First-principles data

Within DFT (r2SCAN), the H-decorated V_N near the interface between Si3N4 and the polar Al0.25Ga0.75N surfaces (interface 1, a-Si3N4 on the metal face of Al0.25Ga0.75N(0001), 1.2 Å into the Si3N4) (remark: one site in one model; the passivant doesn't stay bonded at the defect; its depth differs with its charge; not checked against measurements) is found to have an Eb(H) at constant q = +3 (vs. free H atom, Eb > 0 means bound) of 3.06 eV, an Eb(H) at constant q = +2 (vs. free H atom, Eb > 0 means bound) of 3.85 eV, a H BE w.r.t. isolated atom (Fermi level at Al0.25Ga0.75N VB maximum, positive = bound) of 3.21 eV and a H removal energy referenced to the free atom at EF = (Ec + Ev)/2 of Al0.25Ga0.75N (positive if bound) of 2.55 eV.
V_O with added H near the a-HfO2/a-SiO2 interface (in the amorphous HfO2, 2.7 Å away from interface 1) was studied in HISS (remark: one site in one model; includes a wider rearrangement of the stack; not checked against measurements), where its hydrogen binding energy (positive when bound, relative to the free atom) for EF at the bottom of the conduction band of amorphous HfO2 equals 4.22 eV.
Within HISS, F on N's site with added H near the interface of SiO2 on the polar faces of GaN (3.2 Å into the GaN from interface 1, the Ga face, (0001), of GaN against SiO2) (remark: one site in one model; its depth differs with its charge; not checked against measurements) is found to have an Eb(H) at constant q = +2 (vs. free H atom, Eb > 0 means bound) of 0.05 eV and an Eb(H) at constant q = +1 (vs. free H atom, Eb > 0 means bound) of 2.84 eV.
Within DFT (r2SCAN), an O vacancy with added H near the interface of amorphous SiO2 on β-Ga2O3(-201) (1.0 Å into the β-Ga2O3 from interface 1) (remark: one site in one model; the passivant doesn't stay bonded at the defect; its depth differs with its charge; not checked against measurements) is found to have an Eb(H) at constant q = +1 (vs. free H atom, Eb > 0 means bound) of 4.35 eV and a binding energy (positive if bound) relative to a free H atom (Fermi level at the CBM of β-Ga2O3) of 2.74 eV.
N replacing O, plus added H, near the interface of an amorphous Al2O3 layer on amorphous InGaZnO4 (in the amorphous InGaZnO4, 6.6 Å away from interface 2) was studied in DFT (r2SCAN) (remark: one site in one model; the passivant doesn't stay bonded at the defect; includes a wider rearrangement of the stack; not checked against measurements), where its Eb(H) at constant q = 0 (vs. free H atom, Eb > 0 means bound) equals 4.69 eV.
a Ga vacancy with added H near the interface of Al2O3 on GaN(0001) (0.8 Å into the GaN from interface 1, the Ga face, (0001), of GaN against Al2O3) was studied in hybrid DFT (HSE06) (remark: one site in one model; the defect moves or rebonds away from this site; includes a wider rearrangement of the stack; not checked against measurements), where its Eb(H) at constant q = +4 (vs. free H atom, Eb > 0 means bound) equals 4.50 eV, its Eb(H) at constant q = +3 (vs. free H atom, Eb > 0 means bound) equals 3.92 eV, its Eb(H) at constant q = +2 (vs. free H atom, Eb > 0 means bound) equals 4.21 eV, its Eb(H) at constant q = +1 (vs. free H atom, Eb > 0 means bound) equals 3.58 eV, its H BE w.r.t. isolated atom (Fermi level at GaN VB maximum, positive = bound) equals 4.50 eV and its H removal energy referenced to the free atom at EF = (Ec + Ev)/2 of GaN (positive if bound) equals 4.76 eV.
the H-decorated V_O near the interface between amorphous Al2O3 and the (-201) face of β-Ga2O3 (in the amorphous Al2O3, 1.4 Å away from interface 1) was studied in hybrid DFT (HSE06) (remark: one site in one model; not checked against measurements), where its Eb(H) at constant q = +1 (vs. free H atom, Eb > 0 means bound) equals 3.91 eV and its binding energy (positive if bound) relative to a free H atom (Fermi level at the CBM of β-Ga2O3) equals 3.22 eV.
V_O with added H near the a-La2O3/a-SiO2 interface (in the amorphous SiO2, 6.0 Å away from interface 1) was studied in DFT (r2SCAN) (remark: one site in one model; not checked against measurements), where its Eb(H) at constant q = 0 (vs. free H atom, Eb > 0 means bound) equals 1.74 eV and its energy gain on capture of a free H atom (positive if bound), Fermi level at the centre of the a-La2O3 gap equals 1.74 eV.